Simulation summary

DFT (r2SCAN) run on cubic Rh in Fm3̄m, equitriaxial tensile stress state (remark: run without spin, though a magnetic state lies lower at the highest stress) finished: stiffness of the softest long-wavelength acoustic mode at 6% mean linear strain = 74.4 GPa, stiffness of the softest long-wavelength acoustic mode at 8% mean linear strain = 61.9 GPa
scalar-relativistic r2SCAN run on two-atom system of uncharged B and Cu in free space, lowest unrestricted SCF solution located finished: ⟨S²⟩ value at R = 1.4 Å = 2.02, ⟨S²⟩ value at R = 1.5 Å = 0.00, ⟨S²⟩ value at R = 1.6 Å = 0.00
DFT (r2SCAN) run on amorphous InGaZnO4 of low density (4.75 g/cm³), Zn atom (bonded to 3 O at 1.87 to 1.91 Å), defect-free, quenched sample 2 (remark: such values missed their lab check; a learned potential made the glass) finished: electric quadrupole interaction constant C_Q(⁶⁷Zn) = 55.8 MHz, electric field gradient asymmetry parameter = 0.07
ωB97M-V//PBE0-D3(BJ) in PySCF run on gas-phase reaction SiPh(OMe)3 + NH3 → SiPh(NH2)(OMe)2 + MeOH (remark: not checked against measurements; the barrier from the reactants' complex may be much higher) finished: enthalpy of activation at 298 K (one step, relative to separated reactants) = 118.0 kJ/mol
rev-vdW-DF2 run on Cu(C2H4) adsorbed on Al-terminated θ-CuAl2(001) (remark: some starts fell apart, so it may be short-lived) finished: Bader net charge Q_ads = -0.67 e, adsorption-induced work function change at a coverage of one adsorbate per 1.46 nm² = -0.21 eV, highest harmonic vibrational frequency of the adsorbate = 3139 cm-1
DD-PBE0 run on interstitial H in amorphous In-Zn oxide (In:Zn = 1:1), 162-atom sample no. 5, Fermi level at the conduction band minimum, against ½H2 (remark: a learned potential made the glass; not checked against measurements) finished: formation energy at the most stable site in charge state +1 = -1.22 eV, lowest formation energy over sites at charge -1, considering only hydride configurations at -1 = 0.41 eV, lowest formation energy over all sites for a hydroxyl next to two trapped electrons at charge -1 = 0.10 eV
HSE06 (relaxed in HSE06) + transition-state theory with r2SCAN prefactors run on missing oxygen atom in amorphous In-Ga oxide with an In-to-Ga atomic ratio of 1:2, realization no. 4 of the 180-atom cell (remark: a learned potential made the glass; not checked against measurements; corrected for the glass's own relaxation) finished: Ea(D) of the defect (q = +2, 100–400 °C) = 1.20 eV, log10 of the diffusion prefactor in cm²/s (charge +2, 100 to 400 °C) = -1.6
PBE0-D3(BJ) run on gas-phase reaction Sn(NHtBu)4 → Sn(NH2)(NHtBu)3 + Me2C=CH2 finished: size of the imaginary frequency along the reaction coordinate at the transition state = 1100 cm-1, breaking C-H bond length in the transition state = 1.682 Å, breaking N-C bond length in the transition state = 1.561 Å, length of the incipient N-H bond at the first-order saddle point = 1.144 Å